Within r2SCAN + Kubo-Greenwood on PBEsol geometries, Zn randomly substituted for Si in NiSi (nickel monosilicide) [No. 62] (Si-site fraction 6%, overall site fraction 3.1/100, no phonons, direction-averaged) (remark: over 15% unsure, as the sampled cells differ; the extrapolation to zero broadening is over 20% unsure) is found to have a residual electrical resistivity of 12.6 uOhm cm and a residual resistivity per unit defect concentration of 4.0 μΩ cm per % of sites.
A random distribution of interstitial oxygen in CoAl (cobalt aluminide) [No. 221] (6.1 defects per 100 lattice sites, initialized ferromagnetically, no phonons, orientationally averaged, Mott two-current model without spin mixing) was studied in r2SCAN + Kubo-Greenwood on PBEsol geometries (remark: not checked against measurements; spin mixing could raise it; some moments ended antiparallel, which may not be the lowest order; the interstitials may not be on their most stable site; another site could change it twofold or more; not fully relaxed; this functional tends to overestimate metals' moments), where its residual electrical resistivity equals 141 uOhm cm and its residual resistivity per unit defect concentration equals 23 μΩ cm per % of sites.
Within PBEsol + Kubo-Greenwood, Ta randomly substituted for Al in CuAl$_2$ (copper dialuminide) [No. 140] (Al-site fraction 18%, overall site fraction 11.9/100, no phonons, direction-averaged) is found to have a residual electrical resistivity of 117 uOhm cm and a residual resistivity per unit defect concentration of 9.8 μΩ cm per % of sites.
Within LDA + Kubo-Greenwood on PBEsol geometries, randomly placed I atoms on Rh sites in Rh [Fm-3m] (2.9 per 100 lattice sites, atoms at rest, averaged over directions) is found to have a residual electrical resistivity of 12.7 uOhm cm and a residual resistivity per unit defect concentration of 4.4 μΩ cm per % of sites.
Within PBEsol + Kubo-Greenwood, chemical (antisite) disorder in LaSi$_2$ (lanthanum disilicide) [No. 141] (LRO parameter 0.74, ordered = 1, random = 0, no phonons, orientation-averaged) (remark: not checked against measurements; from only two cells; the lattice partly rebuilt itself on relaxing; a cell changed shape, which a film might not allow; not fully relaxed) is found to have a residual electrical resistivity of 125 uOhm cm.
Within LDA + Kubo-Greenwood on PBEsol geometries, Ru$_{72}$Si$_{18}$O$_{10}$ in the amorphous state (melt-quenched, frozen ions) (remark: the same calculation in r2SCAN missed its lab check on glasses; its elements have begun to separate, so it may depend on the cell's size; a learned potential made the glass) is found to have a ρ$_0$ of 144 uOhm cm.
Randomly placed Ge atoms on Ta sites in Ta [Im-3m] (6.0 per 100 lattice sites, atoms at rest, averaged over directions) was studied in r2SCAN + Kubo-Greenwood on PBEsol geometries, where its residual electrical resistivity equals 35.4 uOhm cm and its residual resistivity per unit defect concentration equals 5.9 μΩ cm per % of sites.
Within r2SCAN + Kubo-Greenwood on PBEsol geometries, Ar randomly substituted for Al in Al (aluminum) [No. 225] (mean over directions with stationary atoms, 5.8 defects for every 100 sites of the host lattice) (remark: the lattice partly rebuilt itself on relaxing; a cell changed shape, which a film might not allow) is found to have a residual electrical resistivity of 35.9 uOhm cm and a residual resistivity per unit defect concentration of 6.2 μΩ cm per % of sites.
Pd randomly substituted for Ru in Ru (ruthenium) [No. 194] (mean over directions with stationary atoms, 12.0 defects for every 100 sites of the host lattice) was studied in LDA + Kubo-Greenwood on PBEsol geometries, where its residual electrical resistivity equals 22.9 uOhm cm and its residual resistivity per unit defect concentration equals 1.9 μΩ cm per % of sites.
Ti randomly substituted for Sc in Al$_3$Sc (scandium trialuminide) [No. 221] (Sc-site fraction 12%, overall site fraction 2.9/100, no phonons, direction-averaged) was studied in r2SCAN + Kubo-Greenwood on PBEsol geometries (remark: over 15% unsure, as the sampled cells differ; the extrapolation to zero broadening is over 20% unsure), where its residual electrical resistivity equals 6.6 uOhm cm and its residual resistivity per unit defect concentration equals 2.3 μΩ cm per % of sites.
Within r2SCAN + Kubo-Greenwood on PBEsol geometries, a random distribution of silicon vacancies in YSi (yttrium monosilicide) [No. 63] (6.2 defects per 100 total sites or 12% of Si sites, initial moments parallel, no phonons, isotropic average, spin-up and spin-down conductivities summed) (remark: spin mixing could raise it; this functional tends to overestimate metals' moments; relaxed without spin) is found to have a residual electrical resistivity of 152 uOhm cm and a residual resistivity per unit defect concentration of 24 μΩ cm per % of sites.
Within LDA + Kubo-Greenwood on PBEsol geometries, Ta randomly substituted for W in WC (tungsten carbide) [No. 187] (W-site fraction 24%, overall site fraction 11.8/100, no phonons, direction-averaged) is found to have a residual electrical resistivity of 26.5 uOhm cm and a residual resistivity per unit defect concentration of 2.3 μΩ cm per % of sites.
Within LDA + Kubo-Greenwood on PBEsol geometries, In randomly substituted for Mo in Mo (molybdenum) [No. 229] (mean over directions with stationary atoms, 12.0 defects for every 100 sites of the host lattice) is found to have a residual electrical resistivity of 87.8 uOhm cm and a residual resistivity per unit defect concentration of 7.3 μΩ cm per % of sites.
Nb randomly substituted for W in W (tungsten) [No. 229] (mean over directions with stationary atoms, 12.0 defects for every 100 sites of the host lattice) was studied in PBEsol + Kubo-Greenwood (remark: the extrapolation to zero broadening is over 20% unsure; spin-orbit coupling, which is left out, would probably raise it), where its residual electrical resistivity equals 3.3 uOhm cm and its residual resistivity per unit defect concentration equals 0.27 μΩ cm per % of sites.
Cl randomly substituted for Si in ZrSi$_2$ (zirconium disilicide) [No. 63] (Si-site fraction 9%, overall site fraction 5.9/100, no phonons, direction-averaged) was studied in r2SCAN + Kubo-Greenwood on PBEsol geometries, where its residual electrical resistivity equals 149 uOhm cm and its residual resistivity per unit defect concentration equals 25 μΩ cm per % of sites.
Within PBEsol + Kubo-Greenwood, Si randomly substituted for Al in RhAl (rhodium aluminide) [No. 221] (Al-site fraction 6%, overall site fraction 2.8/100, no phonons, direction-averaged) (remark: the extrapolation to zero broadening is over 20% unsure) is found to have a residual electrical resistivity of 5.3 uOhm cm and a residual resistivity per unit defect concentration of 1.9 μΩ cm per % of sites.